Simulation summary

* clean Ir(111) surface, F atom (bonded to Ir of the surface) of the adsorbed product of the step WF6 → WF5* + F*, coverage 0.98 per nm²: PBEsol ΔSCF on r2SCAN+rVV10 geometries (remark: its lab check passed, but had no case like this; the product may have lower forms) E$_B$(F 1s) (E$_F$ = 0, calibrated to one experimental line) 681.94 eV
* Ni in Fm$\bar{3}$m, no. 225, freestanding 1.4-nm-thick (111)-oriented thin film, 7 atomic layers: DFT (PBEsol) relaxed d_1,2 (top layer = 1) 1.974 Å, relaxed d_2,3 (top layer = 1) 1.999 Å, relaxed d_3,4 (top layer = 1) 2.005 Å
* aqueous species Ge(H$_3$SiO$_4$)(H$_2$O)$_2$⁺, trigonal pyramidal, singlet, ligand bound by 1 O, protonated at O ×3; ligand, in any protonation state: silicate: B3LYP-D4/C-PCM with 12 explicit outer waters (remark: a structure keeps a stray imaginary mode) average distance from germanium to the oxygen donor atoms of the ligand 1.845 Å, average germanium–water bond length 2.063 Å, total number of HBs donated to the outer solvating waters 6, hydrogen-bond number N$_{HB}$ (donor: outer waters, acceptor: solute) 3
* Al7BN8 in Cm, interstitial Fe, an ordered alloy, with the pure elements as reservoirs: HSE06 hybrid DFT (remark: a lower state may be missing; a hybrid suits this metal reservoir poorly; not checked against measurements) formation energy E$_f$ of the defect with charge -1 for a Fermi level at the top of the valence band 7.29 eV, formation energy E$_f$ of the defect with charge -2 for a Fermi level at the top of the valence band 11.60 eV, formation energy E$_f$ of the defect with charge -3 for a Fermi level at the top of the valence band 16.53 eV
* AlN, N-site vacancy next to a Be-on-Al substitution, charge +2, atom: Al with 4 N at 1.82 to 2.22 Å, 2.6 Å from the defect: PBEsol ΔSCF on r2SCAN geometries (remark: such values missed their lab check, which had only other elements) ΔE$_B$(Al 2p) relative to the perfect crystal 1.31 eV
* the reaction Rh(chd)* → Rh* + chd* on Rh(100), chd: 1,3-cyclohexadiene: RPBE//rev-vdW-DF2 (remark: the barrier may be far too high, as the path may not begin at the reactant's lowest pose; DFT didn't follow the whole path) activation energy from the adsorbed reactant 1.57 eV
* alpha-quartz SiO$_2$ in P3$_2$21, no. 154, interstitial O next to a P-on-Si substitution, net spin 1 μB at charge 0 and 0 μB at charge -1, in a metastable form at charge 0: DD-r2SCAN (remark: from an extrapolated curve; such barriers missed their lab check, and real ones can be far lower) classical barrier for hole capture at charge state -1 (configuration-coordinate diagram) 1.80 eV
* gaseous AlCl3(NCMe), name: (acetonitrile)trichloroaluminium: binary-encounter-Bethe (BEB) theory on G0W0 levels//ωB97X-D3(BJ) (remark: not checked against measurements) k$_{iz}$ (Maxwellian, T$_e$ = 2 eV) 4.1e-16 m³/s, k$_{iz}$ (Maxwellian, T$_e$ = 3 eV) 3.8e-15 m³/s, k$_{iz}$ (Maxwellian, T$_e$ = 5 eV) 2.6e-14 m³/s, k$_{iz}$ (Maxwellian, T$_e$ = 10 eV) 1.4e-13 m³/s